We ran r2SCAN on PrZnSbO (001) in P4/nmm (a half-occupied layer of Zn termination above Sb) and found that its electron work function is 4.7 eV.

When the (001) surface of Ca7In3O2 in Cmmm (ending in Ca5O2 over Ca2In3) is calculated with r2SCAN, the electron work function is 3.1 eV.

When Sr2Cu3O4Cl2 (103) in I4/mmm (O2Cl termination above Sr) is calculated with r2SCAN, the electron work function is 4.5 eV.

When Gd2Zn6Ge3 (0001) in P-62m (Gd2Zn3 termination above Zn3Ge3) is calculated with r2SCAN, the electron work function is 3.8 eV.

When TbCu4Al8 (110) in I4/mmm (TbCu2 termination above 2 Al) is calculated with r2SCAN, the electron work function is 3.4 eV.

We ran r²SCAN+rVV10 on Nb2PdSe6 (20-1) in C2/m (Se termination above 2 Se) and found that its electron work function is 5.3 eV.

When the (0001) surface of Y6FeSb2 in P-62m (ending in Y3Fe over Y3Sb2) is calculated with r²SCAN+rVV10, the electron work function is 3.3 eV.

We ran r2SCAN on the (100) surface of SrLaO2(O2) in Cm (ending in O over O, O and La) and found that its electron work function is 5.7 eV.

When A15 Mo3Ge (211) in Pm-3n (Mo termination above MoGe) is calculated with r2SCAN, the electron work function is 4.2 eV.

When Mo3Cr2MnB4 (011) in Amm2 (Cr termination above B) is calculated with r2SCAN, the electron work function is 4.1 eV.

We ran r2SCAN on NdMn2Si2 (101) in I4/mmm (Nd termination above Mn) and found that its electron work function is 2.7 eV.

When Er5Au2Sb (001) in I4/mcm (2 Er termination above ErAu2) is calculated with r2SCAN, the electron work function is 3.0 eV.

We ran r2SCAN on the (10-10) surface of LaNiZn in P-62m (ending in Zn over LaNiZn) and found that its electron work function is 3.6 eV.

We ran r2SCAN on MoGe2 (102) in Pnma (Ge termination above Ge and Ge) and found that its electron work function is 4.5 eV.

We ran r²SCAN+rVV10 on the (10-11) surface of Sn4As3 in R-3m (ending in Sn over As and Sn) and found that its electron work function is 4.3 eV.

We ran r2SCAN on the (100) surface of Hf2Ga3 in Fdd2 (ending in HfGa over Ga) and found that its electron work function is 4.0 eV.

We ran r2SCAN on TbCo2Si2 (103) in I4/mmm (Co termination above Si) and found that its electron work function is 4.1 eV.

When the (100) surface of Tb4PtGa12 in Im-3m (ending in half a plane of Ga over Tb4Ga2) is calculated with r2SCAN, the electron work function is 3.3 eV.

When Mg4PdPt2Ag (0001) in R-3m (Mg termination above Pt) is calculated with r2SCAN, the electron work function is 3.4 eV.

We ran r2SCAN on the (001) surface of La2Rh2Ga in Cmce (ending in half a plane of La over 2 Rh) and found that its electron work function is 2.7 eV.

We ran r2SCAN on V4C3 (010) in Cmmm (V2C termination above V2C2) and found that its electron work function is 4.4 eV.

We ran r2SCAN on type-II clathrate CsNa2Si17 (100) (a half-occupied layer of Na termination above 2 Si) and found that its electron work function is 3.5 eV.

We ran r2SCAN on the (01-12) surface of Sc4IrCu2Al in R-3m (ending in Cu over Sc) and found that its electron work function is 3.0 eV.

We ran r2SCAN on cubic Laves phase HfCo2 (111) (a half-occupied layer of Hf termination above Co) and found that its electron work function is 4.2 eV.

When La3Ni4Al2 (010) in C2/m (La3Ni4Al2 termination above La3Ni4Al2) is calculated with r2SCAN, the electron work function is 3.2 eV.

We ran r2SCAN on SmRhIn (11-21) in P-62m (2 Rh termination above 2 Sm) and found that its electron work function is 3.5 eV.

We ran r2SCAN on Y3PdPt2In3 (11-20) in P-62m (2 In termination above PdPt2) and found that its electron work function is 4.0 eV.

We ran r2SCAN on Zr3Ru4In (01-12) in R-3m (ZrIn termination above 2 Ru) and found that its electron work function is 3.8 eV.

We ran r2SCAN on Zr6SnBi2 (11-20) in P-62m (Zr termination above 2 Zr) and found that its electron work function is 3.5 eV.

We ran r2SCAN on Sr3GeN3 (0001) in R-3 (3 Sr termination above Ge) and found that its electron work function is 2.3 eV.

We ran r2SCAN on ScAuSi (0001) in P-6m2 (Sc termination above Au) and found that its electron work function is 3.1 eV.

When the (101) surface of Pd4S in P-421c (ending in Pd over 2 S) is calculated with r2SCAN, the electron work function is 5.1 eV.